Computed values

CoAuCu (space group P3m1, #156) (+1% isotropic strain within the (11-20) plane) was studied in DFT (LDA), where its density of states within about 0.2 eV of the Fermi level equals 1.059 states/eV per atom, its mean Fermi velocity equals 3.119 10⁵ m/s, its spin polarisation near the Fermi level equals -69.25 % and its largest spin moment on one atom equals 1.645 μB. TiIrRhPt (space group Pmmm) was studied in vdW-DF3-opt2, where its density of states within about 0.2 eV of the Fermi level equals 0.499 states/eV per atom and its mean Fermi velocity equals 5.300 10⁵ m/s. SrCd3O4 (space group Pm-3m, #221) was studied in optB86b-vdW, where its density of states within about 0.2 eV of the Fermi level equals 0.159 states/eV per atom. Within DFT-HSE06, HfZr2VN4 (space group P-6m2, #187) is found to have a density of states within about 0.2 eV of the Fermi level of 0.329 states/eV per atom. Cu2Si (space group Immm, #71) was studied in DFT-r2SCAN, where its density of states within about 0.2 eV of the Fermi level equals 0.255 states/eV per atom, its mean Fermi velocity equals 8.619 10⁵ m/s, its shear modulus (Hill average) equals 47.59 GPa, its Young's modulus (Hill average) equals 128.9 GPa, its Poisson's ratio (Hill average) equals 0.355 and its longitudinal speed of sound in a polycrystal equals 5.428 km/s. TiNb2Mn3 (space group P4/mmm, #123) was studied in DFT-HSE06, where its density of states within about 0.2 eV of the Fermi level equals 0.257 states/eV per atom and its largest spin moment on one atom equals 0.104 μB. Within DFT-PBEsol, ZnAu2Al (space group P6_3/mmc, #194) (lattice parameters set to MgAu2Al values) is found to have a density of states within about 0.2 eV of the Fermi level of 0.201 states/eV per atom. TaTiFe4 (space group F-43m, #216) (lattice parameters set to HfTiFe4 values) was studied in DFT (LDA), where its density of states within about 0.2 eV of the Fermi level equals 1.342 states/eV per atom, its spin polarisation near the Fermi level equals -28.91 % and its largest spin moment on one atom equals 1.656 μB. Ge4C (space group R3m, #160) was studied in DFT-r2SCAN, where its density of states within about 0.2 eV of the Fermi level equals 0.093 states/eV per atom. PdCuSbO (space group P4/nmm) (on the lattice of PdCuAsO) was studied in MS-PBEl, where its density of states within about 0.2 eV of the Fermi level equals 0.413 states/eV per atom. Within DFT (LDA), VNi6Bi (space group P4/mmm, #123) (remark: doubtful: the average over energy may be far from the value at the Fermi level itself, and can even change the other way) is found to have a density of states within about 0.2 eV of the Fermi level of 0.823 states/eV per atom. Within DFT-r2SCAN, YIr4In (space group F-43m, #216) is found to have a density of states within about 0.2 eV of the Fermi level of 0.982 states/eV per atom, a Drude plasma energy (mean over directions) of 3.456 eV and a resistivity times mean free path, ρλ (mean over directions) of 11.80 10⁻¹⁶ Ω m². SrCuIn (space group C2/m) was studied in DFT-r2SCAN, where its density of states within about 0.2 eV of the Fermi level equals 0.500 states/eV per atom, its Drude plasma energy (mean over directions) equals 3.863 eV and its resistivity times mean free path, ρλ (mean over directions) equals 19.80 10⁻¹⁶ Ω m². CaLi2As2 (space group P-3m1, #164) was studied in MS2, where its density of states within about 0.2 eV of the Fermi level equals 0.556 states/eV per atom. Within optPBE-vdW, V2C (space group P-31m, #162) is found to have a density of states within about 0.2 eV of the Fermi level of 0.562 states/eV per atom. TiMoWAl (space group P4mm, #99) was studied in DFT-PBEsol, where its density of states within about 0.2 eV of the Fermi level equals 0.573 states/eV per atom, its mean Fermi velocity equals 2.912 10⁵ m/s, its shear modulus (Hill average) equals 96.09 GPa, its Young's modulus (Hill average) equals 247.0 GPa, its elastic constant C11 equals 312.4 GPa and its elastic constant C12 equals 144.5 GPa.